Simulation summary

Task: estimate the HSE06@PBE result for ClO4Tl [F-43m] (+2.25% biaxial strain parallel to (110), zero out-of-plane strain).
Answer: computed direct gap Eg,dir 6.117 eV

Q: What does SevenNet-l3i5 (machine-learned potential) give for AlGa5N6 [P3m1]?
A: The formation enthalpy is -0.66 eV per atom.

Task: estimate the PBEsol result for Cu2S4ZnZr [I-42m] ([001] axis strained uniaxially by -2.25%).
Answer: average Poisson strain 0.891 %

Task: estimate the PBEsol result for Ge2Si [P-3m1].
Answer: V/N 21.9 Å3/atom

Task: estimate the PBEsol result for cubic perovskite potassium trifluoromanganate [Pm-3m].
Answer: G_VRH 28.25 GPa, modulus of elasticity (Hill average) 74.60 GPa, highest spin moment of any atom 4.064 μB, νH 0.321, longitudinal acoustic velocity (polycrystalline average) 5.548 km/s and polycrystalline transverse sound velocity 2.851 km/s
Experiment gives it a shear modulus of 30.96 GPa (perovskite, single crystal, 298 K, Hill average of single-crystal constants, ultrasonic pulse), an ordered moment of 5.1 μB (perovskite, for Mn, neutron diffraction), a Poisson's ratio of 0.294 (cubic perovskite, 298 K, Hill average of single-crystal elastic constants, ultrasonic pulse), a longitudinal speed of sound of 5.581 km/s (perovskite, single crystal, 298 K, Hill average of single-crystal constants, ultrasonic pulse) and a transverse speed of sound of 3.014 km/s (perovskite, single crystal, 298 K, Hill average of single-crystal constants, ultrasonic pulse).

Q: What does RPBE give for Li6CSe [P-6m2] (at 6 GPa)?
A: The density of states within about 0.2 eV of the Fermi energy is 0.102 states/eV per atom.

Q: What does PBEsol give for Mg6SnAs [Amm2]?
A: The density of states within about 0.2 eV of the Fermi energy is 0.376 states/eV per atom.

Q: What does PBEsol give for cubic Laves phase Rh2Sr?
A: The V/N is 18.5 Å3/atom.

Q: What does Stillinger-Weber (force field) give for Cd8SSe4Te3 [P3m1] (remark: without LO-TO splitting)?
A: The maximum zone-center phonon frequency (no LO-TO splitting) is 344 cm-1.

Q: What does PBE give for ZrGeO4 (zirconium orthogermanate) [Cmmm]?
A: The average ε∞ is 4.864 and the directionally averaged long-wavelength refractive index is 2.205.

Task: estimate the HSE06 result for a two-dimensional structure of AlSe4V (biaxial strain ε∥ = -0.75%) (remark: doubtful: the step to a band edge, which was taken from another method's bands, may not hold here).
Answer: computed band gap 0.00 eV

Q: What does PBE give for L12 PdPt3 (sheared by +3.6% between the [110] and [001] axes)?
A: The density of states within about 0.2 eV of the Fermi energy is 1.848 states/eV per atom, the strain energy is 4.390 meV atom⁻¹ and the shear stress τ is 2.664 GPa.

Task: estimate the PW91 result for CdMg4O5 [I4/mmm] (in the unit cell of Mg4ZnO5).
Answer: electron band mass 0.37 m_0

Q: What does r²SCAN give for RuS3Sr [Imma]?
A: The total magnetic moment per atom is 0.40 μB/atom.

Task: estimate the PBE+D3 result for BaIn2 [P4/nmm].
Answer: formation enthalpy -0.50 eV per atom

Q: What does PET-OMat-S (machine-learned potential) give for Ge5C3 [P-43m] (+1% uniaxial strain along [001])?
A: The strain energy is 0.874 meV atom⁻¹ and the σ (uniaxial, tension positive) is 1.835 GPa.

Task: estimate the Buckingham (force field) result for titanium(IV) oxide-II (-1.5% isotropic strain within the (100) plane).
Answer: strain energy 3.763 meV atom⁻¹ and average in-plane normal stress (+ tensile, − compressive) -4.093 GPa

Task: estimate the rSCAN result for AlGaP2 [P-4m2].
Answer: V/N 20.3 Å3/atom

Q: What does PBEsol give for Pt2GeSi [Pmma] (-1% biaxial strain in the (001) plane)?
A: The average in-plane normal stress (+ tensile, − compressive) is -2.917 GPa.

Task: estimate the EAM (force field) result for CoFe3Ni5Pt3 [Pmm2] (+3% isotropic strain within the (001) plane).
Answer: V/N 11.7 Å3/atom

Task: estimate the r²SCAN result for InGaAlP3 [P3m1].
Answer: G_VRH 45.21 GPa, modulus of elasticity (Hill average) 114.5 GPa, C11 149.5 GPa, C12 50.97 GPa and C13 42.39 GPa

Q: What does PBE give for CrN3TiZr [P3m1] (remark: not the ground state)?
A: The density of states within about 0.2 eV of the Fermi energy is 0.378 states/eV per atom, the spin polarization near the Fermi level is 2.62 % and the highest spin moment of any atom is 2.312 μB.

Task: estimate the PBE result for BaHfO6Ti2 [R32].
Answer: V/N 12.5 Å3/atom

Task: estimate the PBEsol result for Co2PdSi6 [P-3m1] (remark: without LO-TO splitting).
Answer: maximum zone-center phonon frequency (no LO-TO splitting) 380 cm-1